Computed values

tungsten diphosphide (WP2) in Cmc21, Ag substituting for W, 8.33% Ag
functional: optB88-vdW
remark: doubtful: the average over energy may be far from the value at the Fermi level itself, and can even change the other way
mean density of states in a window of roughly ±0.4 eV centred on E_F: 0.241 states/eV per atom